Simulation summary

a-InGaZnO<sub>4</sub> cooled at a rate of 3 × 10¹² K/s, nearest metal to an H on metal at an O vacancy holding one H (charge -1; with two electrons trapped on metals)
functional: HSE06 ΔSCF on r2SCAN geometries
remark: not checked against measurements; a learned potential made the glass; some sites may ionize in a larger cell; most sites are probably less stable than at charge +1
scatter (1σ) of the core-level In 3d binding-energy shift (over 6 sites where that is In): 0.33 eV

amorphous phase of In-Ga-Zn-O with 10:1:1 cation stoichiometry, metal atom (of those within 4 Å) whose 1s level changes most at an O vacancy (charge +2)
functional: LAK ΔSCF on r2SCAN geometries
remark: not checked against measurements; a learned potential made the glass; some sites aren't minima in HSE06; some sites include a lasting rearrangement of the glass
scatter (1σ) of the core-level In 3d binding-energy shift (over 26 sites where that is In): 0.30 eV
scatter (1σ) of the core-level Zn 2p binding-energy shift (over 5 sites where that is Zn): 0.25 eV